First-principles data

Co-Ni-Sn compound Co2NiSn2 [R3m]; r2SCAN meta-GGA; ΔE_f: 0.33 eV/atom
Ga2S2Se [Cc]; DFT (PBEsol); ΔE_f: -0.65 eV/atom
ordered In0.75Al0.25As0.75Sb0.25 [R3m]; r2SCAN+D4 (remark: doubtful: it includes the strain energy of another functional's geometry); ΔE_f: -0.33 eV/atom
LiGeNO [R3m]; SevenNet-l3i5 (machine-learned potential); ΔE_f: -1.14 eV/atom
SrZrRhAl [F-43m]; DFT (PBEsol); ΔE_f: -0.14 eV/atom
ordered BaZn2Al0.5Ga0.5Ge [Amm2]; r2SCAN+rVV10; ΔE_f: -0.41 eV/atom
Zr-Ag-Zn compound Zr3AgZn2 [P4/mmm]; TM (remark: doubtful: it includes the strain energy of another functional's geometry); ΔE_f: -0.19 eV/atom
potassium zinc fluoride (K3ZnF6) [P-1]; r2SCAN+D3(BJ); ΔE_f: -2.62 eV/atom
ordered YP0.25Sb0.75 [Cmmm]; DFT (PBEsol); ΔE_f: -1.28 eV/atom
tin mercury sulfide (SnHgS2) [C2]; RPA@r2SCAN (remark: doubtful: it includes the strain energy of another functional's geometry); ΔE_f: -0.32 eV/atom
HfCu3Se4 [P-43m]; optB88-vdW (remark: doubtful: it includes the strain energy of another functional's geometry); ΔE_f: -0.54 eV/atom
ordered GeSSe0.5Te0.5 [P3m1]; r2SCAN+rVV10; ΔE_f: -0.16 eV/atom